With HSE06 (relaxed in HSE06), we obtain for the V_O+H complex in a-InGaO with In:Ga = 2:1 (remark: a learned potential made the glass; not checked against measurements) a standard deviation over sites of the reaction energy per H of filling the vacancy from H2 gas (charge 0 when empty and +1 when filled, Fermi level at the conduction band minimum) of 0.21 eV.

Calculations on an O vacancy holding two H in amorphous InGaZnO4 (cooled at 270 K/ps) with HSE06 (relaxed in HSE06) (remark: a learned potential made the glass; not checked against measurements) yield a standard deviation over sites of the reaction energy per H of filling the vacancy from H2 gas (charge 0 when empty and 0 when filled, Fermi level at the conduction band minimum) of 0.24 eV and a standard deviation over sites of the reaction energy per H of filling the vacancy from H2 gas (charge +2 when empty and 0 when filled, Fermi level at the conduction band minimum) of 0.42 eV.

Calculations on an O vacancy occupied by a single H atom in a-In₂O₃ with DFT-r2SCAN (remark: a learned potential made the glass; not checked against measurements) yield a standard deviation over sites of the reaction energy per H of filling the vacancy from H2 gas (charge 0 when empty and +1 when filled, Fermi level at the conduction band minimum) of 0.26 eV and a standard deviation over sites of the reaction energy per H of filling the vacancy from H2 gas (charge +2 when empty and +1 when filled, Fermi level at the conduction band minimum) of 0.36 eV.

Calculations on one H atom captured in an O vacancy in a-InGaZnO_x (In:Ga:Zn = 5:1:6) with DFT-r2SCAN (remark: a learned potential made the glass; not checked against measurements) yield a standard deviation over sites of the reaction energy per H of filling the vacancy from H2 gas (charge 0 when empty and +1 when filled, Fermi level at the conduction band minimum) of 0.31 eV and a standard deviation over sites of the reaction energy per H of filling the vacancy from H2 gas (charge +2 when empty and +1 when filled, Fermi level at the conduction band minimum) of 0.45 eV.

With DFT-HSE06, we obtain for two H sitting in one O vacancy of amorphous In-Ga-Zn oxide having In:Ga:Zn = 2:1:1 (remark: a learned potential made the glass; not checked against measurements) a standard deviation over sites of the reaction energy per H of filling the vacancy from H2 gas (charge 0 when empty and 0 when filled, Fermi level at the conduction band minimum) of 0.18 eV and a standard deviation over sites of the reaction energy per H of filling the vacancy from H2 gas (charge +2 when empty and 0 when filled, Fermi level at the conduction band minimum) of 0.28 eV.

Calculations on an O vacancy holding two H in amorphous In-Zn oxide (In:Zn = 1:2) with HSE06 (relaxed in HSE06) (remark: a learned potential made the glass; not checked against measurements) yield a standard deviation over sites of the reaction energy per H of filling the vacancy from H2 gas (charge 0 when empty and 0 when filled, Fermi level at the conduction band minimum) of 0.06 eV and a standard deviation over sites of the reaction energy per H of filling the vacancy from H2 gas (charge +2 when empty and 0 when filled, Fermi level at the conduction band minimum) of 0.59 eV.

With HISS, we obtain for an O vacancy holding one H in amorphous Ga-Zn oxide (Ga:Zn = 1:5) (remark: a learned potential made the glass; not checked against measurements) a standard deviation over sites of the reaction energy per H of filling the vacancy from H2 gas (charge 0 when empty and +1 when filled, Fermi level at the conduction band minimum) of 0.28 eV and a standard deviation over sites of the reaction energy per H of filling the vacancy from H2 gas (charge +2 when empty and +1 when filled, Fermi level at the conduction band minimum) of 0.55 eV.

Calculations on two H sitting in one O vacancy of amorphous In-Ga-Zn oxide having In:Ga:Zn = 3:2:1 with HISS (remark: a learned potential made the glass; not checked against measurements) yield a standard deviation over sites of the reaction energy per H of filling the vacancy from H2 gas (charge 0 when empty and 0 when filled, Fermi level at the conduction band minimum) of 0.27 eV and a standard deviation over sites of the reaction energy per H of filling the vacancy from H2 gas (charge +2 when empty and 0 when filled, Fermi level at the conduction band minimum) of 0.30 eV.

With DFT-r2SCAN, we obtain for two H sitting in one O vacancy of amorphous In-Ga-Zn oxide having In:Ga:Zn = 4:2:3 (remark: a learned potential made the glass; not checked against measurements) a standard deviation over sites of the reaction energy per H of filling the vacancy from H2 gas (charge 0 when empty and 0 when filled, Fermi level at the conduction band minimum) of 0.08 eV and a standard deviation over sites of the reaction energy per H of filling the vacancy from H2 gas (charge +2 when empty and 0 when filled, Fermi level at the conduction band minimum) of 0.15 eV.

With HISS, we obtain for an O vacancy holding two H in amorphous In-Ga oxide (In:Ga = 1:1) (remark: a learned potential made the glass; not checked against measurements) a standard deviation over sites of the reaction energy per H of filling the vacancy from H2 gas (charge 0 when empty and 0 when filled, Fermi level at the conduction band minimum) of 0.20 eV and a standard deviation over sites of the reaction energy per H of filling the vacancy from H2 gas (charge +2 when empty and 0 when filled, Fermi level at the conduction band minimum) of 0.43 eV.

With DFT-r2SCAN, we obtain for the V_O+H complex in a-GaZnO with Ga:Zn = 1:1 (remark: a learned potential made the glass; not checked against measurements) a standard deviation over sites of the reaction energy per H of filling the vacancy from H2 gas (charge 0 when empty and +1 when filled, Fermi level at the conduction band minimum) of 0.27 eV and a standard deviation over sites of the reaction energy per H of filling the vacancy from H2 gas (charge +2 when empty and +1 when filled, Fermi level at the conduction band minimum) of 0.53 eV.

Calculations on an O vacancy holding one H in amorphous In-Ga oxide (In:Ga = 3:1) with DD-PBE0 (remark: a learned potential made the glass; not checked against measurements) yield a standard deviation over sites of the reaction energy per H of filling the vacancy from H2 gas (charge 0 when empty and +1 when filled, Fermi level at the conduction band minimum) of 0.22 eV and a standard deviation over sites of the reaction energy per H of filling the vacancy from H2 gas (charge +2 when empty and +1 when filled, Fermi level at the conduction band minimum) of 0.49 eV.

Calculations on an O vacancy holding two H in amorphous In-Zn oxide (In:Zn = 1:1) with HISS (remark: a learned potential made the glass; not checked against measurements) yield a standard deviation over sites of the reaction energy per H of filling the vacancy from H2 gas (charge 0 when empty and 0 when filled, Fermi level at the conduction band minimum) of 0.12 eV and a standard deviation over sites of the reaction energy per H of filling the vacancy from H2 gas (charge +2 when empty and 0 when filled, Fermi level at the conduction band minimum) of 0.27 eV.

Calculations on an O vacancy holding one H in amorphous In-Zn oxide (In:Zn = 2:1) with HISS (remark: a learned potential made the glass; not checked against measurements) yield a standard deviation over sites of the reaction energy per H of filling the vacancy from H2 gas (charge 0 when empty and +1 when filled, Fermi level at the conduction band minimum) of 0.55 eV and a standard deviation over sites of the reaction energy per H of filling the vacancy from H2 gas (charge +2 when empty and +1 when filled, Fermi level at the conduction band minimum) of 0.54 eV.

Calculations on one H atom captured in an O vacancy in a-InGaZnO_x (In:Ga:Zn = 2:3:1) with HISS (remark: a learned potential made the glass; not checked against measurements) yield a standard deviation over sites of the reaction energy per H of filling the vacancy from H2 gas (charge 0 when empty and +1 when filled, Fermi level at the conduction band minimum) of 0.46 eV and a standard deviation over sites of the reaction energy per H of filling the vacancy from H2 gas (charge +2 when empty and +1 when filled, Fermi level at the conduction band minimum) of 0.63 eV.

With DD-PBE0, we obtain for an O vacancy that has trapped two H in amorphous Ga–Zn oxide of composition Ga:Zn = 5:1 (remark: a learned potential made the glass; not checked against measurements) a standard deviation over sites of the reaction energy per H of filling the vacancy from H2 gas (charge 0 when empty and 0 when filled, Fermi level at the conduction band minimum) of 0.31 eV and a standard deviation over sites of the reaction energy per H of filling the vacancy from H2 gas (charge +2 when empty and 0 when filled, Fermi level at the conduction band minimum) of 0.34 eV.